First-principles data

At the DFT-HSE06 level, Mg migration by the interstitial mechanism in anatase TiO2 in I41/amd (path: the lowest for long-range travel, charge +2) (remark: not checked against measurements) shows an activation barrier for hopping of 0.63 eV, a migration volume ΔVm = ∂Em/∂P of 1.9 Å3, a dE_m/dε for in-plane biaxial strain, (001) plane (ε > 0 in tension) of 55 meV/%, a lowest (signed) strain coefficient of the migration energy among orientations, under uniaxial tension along [100] of -68 meV/% and a largest (most positive) strain coefficient of the migration energy among orientations, under uniaxial tension along [100] of 112 meV/%.
According to optB86b-vdW on r²SCAN geometries, Ru migration by the interstitial mechanism in TiB2 in P6/mmm (remark: not checked against measurements) has a migration barrier within the (001) plane of 0.30 eV and an activation energy for migration in three dimensions of 1.86 eV.
According to DFT-r2SCAN, N migration by the vacancy mechanism in HfO2 in Pca21 (path: the lowest for long-range travel along one line, on O's site, paired with a vacancy of O, charge +1) (remark: not checked against measurements) has an activation barrier for hopping of 1.25 eV.
At the DFT-r2SCAN level, Liᵢ diffusion in cubic Y₂O₃ (path: the lowest for long-range travel, charge +1) (remark: not checked against measurements) shows an activation barrier for hopping of 0.83 eV, a migration volume ΔVm = ∂Em/∂P of -2.8 Å3, a dE_m/dε for in-plane biaxial strain, (001) plane (ε > 0 in tension) of 26 meV/%, a lowest (signed) strain coefficient of the migration energy among orientations, under uniaxial tension along [110] of -3 meV/% and a largest (most positive) strain coefficient of the migration energy among orientations, under uniaxial tension along [110] of 23 meV/%.
According to PBEsol on r²SCAN geometries, Ruᵢ diffusion in TiTaN₂ in I4₁/amd (an ordered alloy) (remark: not checked against measurements) has a diffusion barrier along [010] of 0.69 eV, an activation energy for migration in three dimensions of 0.76 eV and a dissolution energy of Ru at the rate-limiting saddle point (reference: bulk ruthenium) of 9.11 eV.
At the DFT-HSE06 level, Zr migration by the interstitial mechanism in zinc-blende SiGe in F-43m (an ordered alloy, path: the lowest for long-range travel, charge 0) (remark: not checked against measurements) shows an activation barrier for hopping of 2.12 eV, a migration volume ΔVm = ∂Em/∂P of 11.9 Å3, a rate of change of the diffusion barrier with equibiaxial tensile strain in the (001) plane, lowest value over orientations of -136 meV/%, a dE_m/dε for in-plane biaxial strain, (001) plane (ε > 0 in tension, max. over orientations) of -50 meV/%, a lowest (signed) strain coefficient of the migration energy among orientations, under uniaxial tension along [110] of -119 meV/% and a largest (most positive) strain coefficient of the migration energy among orientations, under uniaxial tension along [110] of 45 meV/%.
According to HSE06 on r²SCAN geometries, cobalt diffusion via vacancies in TiN in Fm3̄m (on N's site, paired with a vacancy of N) (remark: not checked against measurements; a hybrid on so coarse a k-mesh is unreliable in a metal; activation energies built on it missed their lab check) has an activation energy for migration in three dimensions of 2.46 eV.
At the RPBE level, the gallium–vacancy pair moving on the copper sublattice in Cu in Fm3̄m (path: the lowest for long-range travel) shows an activation barrier for hopping of 0.71 eV.
At the DFT-HSE06 level, Agᵢ diffusion in diamond cubic Si (path: the lowest for long-range travel, charge +1) shows an activation barrier for hopping of 0.41 eV.
According to DFT-r2SCAN, Liᵢ diffusion in zincite (ZnO) (path: the lowest for long-range travel along one line, charge +1) (remark: not checked against measurements) has an activation barrier for hopping of 0.62 eV.
According to DFT-r2SCAN, diffusion of the interstitial N along the Σ3 (112)[1-10] symmetric tilt grain boundary in CsCl-type IrAl (remark: not checked against measurements) has a diffusion barrier along [11̄0] of 1.38 eV, a diffusion barrier along [111̄] of 2.02 eV, a lowest-direction migration energy relative to bulk of 0.90 eV and a migration barrier in the easiest direction minus the bulk's, plus the segregation energy of -1.27 eV.
At the rev-vdW-DF2 level, diffusion of the Si vacancy along the coincidence interface of B20 CoSi(001) with two sheets of graphene (matched at 4:15 surface cells, rotated by 15°, graphene strained by 0.8% and -3%) (remark: the same calculation in r2SCAN missed its lab check; an idealized interface; the defect probably lies lower away from the interface; not relaxed in its magnetic state; the interface was relaxed in a higher electronic state) shows a diffusion barrier along [100] of 0.93 eV, a diffusion barrier along [010] of 1.14 eV, a lowest-direction migration energy relative to bulk of 0.05 eV and a migration barrier in the easiest direction minus the bulk's, plus the segregation energy of -0.25 eV.
At the rev-vdW-DF2 level, diffusion of the Al vacancy along the coincidence interface of Al-terminated θ-CuAl2(001) with two sheets of graphene (matched at 3:20 surface cells, rotated by 15°, graphene strained by 3.5% and -0.4%) (remark: the same calculation in r2SCAN missed its lab check; an idealized interface) shows a diffusion barrier along [010] of 0.61 eV, a diffusion barrier along [1̄00] of 0.61 eV, a lowest-direction migration energy relative to bulk of 0.15 eV and a migration barrier in the easiest direction minus the bulk's, plus the segregation energy of -0.32 eV.
According to RPBE on r²SCAN geometries, silicon diffusion via vacancies in V₂AlC in P6₃/mmc (on Al's site, paired with a vacancy of Al) (remark: not checked against measurements; activation energies built on it missed their lab check) has a migration barrier within the (001) plane of 0.80 eV and an E_saddle,max (solute hops) − E_min (solute–vacancy pair) of 0.62 eV.
According to DFT-HSE06, Heᵢ diffusion in α-quartz SiO₂ in P3₂21 (path: the lowest for long-range travel along one line, charge 0) (remark: an unconfirmed saddle; not checked against measurements) has an activation barrier for hopping of 0.22 eV, a migration volume ΔVm = ∂Em/∂P of 2.6 Å3, a dE_m/dε for in-plane biaxial strain, (001) plane (ε > 0 in tension) of -20 meV/%, a lowest (signed) strain coefficient of the migration energy among orientations, under uniaxial tension along [100] of -28 meV/% and a largest (most positive) strain coefficient of the migration energy among orientations, under uniaxial tension along [100] of 8 meV/%.
At the HSE06 on r²SCAN geometries level, tungsten diffusion via vacancies in Mo₂C in Pbcn (on Mo's site, paired with a vacancy of Mo, axes a < c < b) (remark: not checked against measurements; a hybrid on so coarse a k-mesh is unreliable in a metal; activation energies built on it missed their lab check) shows a migration barrier within the (010) plane of 2.76 eV and an E_saddle,max (solute hops) − E_min (solute–vacancy pair) of 2.76 eV.
According to DFT-PBEsol, the tungsten–vacancy pair moving on the nickel sublattice in MnP-type NiSi in Pnma (path: the lowest for long-range travel along one line) (remark: not checked against measurements) has an activation barrier for hopping of 1.87 eV.
At the DFT-r2SCAN level, Hᵢ diffusion in fcc Rh (path: the lowest for long-range travel) shows an activation barrier for hopping of 0.37 eV.
According to optB86b-vdW on r²SCAN geometries, lithium diffusion via vacancies in ZrN in Fm3̄m (on Zr's site, paired with a vacancy of Zr) (remark: not checked against measurements; activation energies built on it missed their lab check) has an activation energy for migration in three dimensions of 3.41 eV and an E_saddle,max (solute hops) − E_min (solute–vacancy pair) of 1.33 eV.
According to DFT-r2SCAN, the indium–vacancy pair moving on the titanium sublattice in C54-TiSi₂ (path: the lowest for long-range travel along one line) (remark: not checked against measurements) has an activation barrier for hopping of 4.08 eV.
According to DFT-r2SCAN, diffusion of the Si vacancy along the coincidence interface of tetragonal MoSi2(110) with N-terminated wurtzite AlN(000-1) (matched at 4:9 surface cells, rotated by 0.1°, AlN strained by -2.8% and -3.1%) (remark: this method missed its lab check; an idealized interface) has a diffusion barrier along [1̄11] of 1.20 eV, an Ea for in-plane migration perpendicular to [1̄11] of 1.61 eV, a lowest-direction migration energy relative to bulk of 0.62 eV and a migration barrier in the easiest direction minus the bulk's, plus the segregation energy of -0.89 eV.
According to DFT-r2SCAN, interstitial Cu in CuAl2 in I4/mcm (remark: this method missed its lab check on diffusion in compounds) has an Em in the basal plane of 1.35 eV, a Q⊥c (formation plus migration), stoichiometric crystal at 300 °C of 2.57 eV, a migration barrier along c of 0.72 eV and a Q∥c (formation plus migration), stoichiometric crystal at 300 °C of 1.95 eV.
According to RPBE, a vacant osmium site (Va_Os) in Os₂Al₃ in I4/mmm (remark: the same calculation in r2SCAN missed its lab check on diffusion in compounds; a lower path may exist; uses lower magnetic states in which it wasn't relaxed) has an Em in the basal plane of 2.21 eV and a Q⊥c (formation plus migration), stoichiometric crystal at 300 °C of 3.87 eV.
According to RPBE on r²SCAN geometries, tungsten diffusion via vacancies in Ti in P6₃/mmc (on Ti's site, paired with a vacancy of Ti) (remark: not checked against measurements; a lower path may be missing) has a migration barrier within the (001) plane of 0.60 eV, an upper bound on the migration barrier for three-dimensional diffusion of 0.63 eV and an E_saddle,max (solute hops) − E_min (solute–vacancy pair) of 0.60 eV.